HfSSe (C2/m), at 6 GPa
functional: DFT-HSE06
remark: doubtful: the step to a band edge, which was taken from another method's bands, may not hold here
calculated direct band gap: 0.340 eV

CSi2 (P3m1)
functional: DFT-r2SCAN
mean density of states in a window of roughly ±0.4 eV centred on E$_F$: 0.209 states/eV per atom

MoNbSe4 (P-6m2), -1.6% biaxial strain in the (0001) plane
functional: PBE+D3(BJ)
ε$_{zz}$ (z normal to the (0001) plane): 0.633 %

InLi$_4$Ge (P$\bar{6}$m2)
functional: PET-OMat-S (machine-learned potential)
E$_{form}$: -0.26 eV atom⁻¹

ordered Hf$_{0.5}$Zr$_{0.25}$Ti$_{0.25}$O$_2$ (I$\bar{4}$2m)
functional: RPBE
remark: doubtful: it includes the strain energy of another functional's geometry
E$_{form}$: -3.13 eV atom⁻¹

FeRuBi$_2$O$_6$ (R3), +3.6% [0001] uniaxial strain
functional: PBE+U
mean density of states in a window of roughly ±0.2 eV centred on E$_F$: 0.445 states/eV per atom
spin polarization P close to the Fermi level: -77.33 %
max. atomic spin moment m$_s$: 4.076 Bohr magnetons

Sr$_3$SbCl$_3$ (Pm$\bar{3}$m)
functional: DFT-PBEsol
compression modulus: 30 GPa

CoRh (R$\bar{3}$m), at 1.5 GPa
functional: DFT (LDA)
mean density of states in a window of roughly ±0.2 eV centred on E$_F$: 1.563 states/eV per atom
mean magnitude of the group velocity on the Fermi surface: 3.821 10⁵ m/s
spin polarization P close to the Fermi level: -0.22 %
max. atomic spin moment m$_s$: 1.166 Bohr magnetons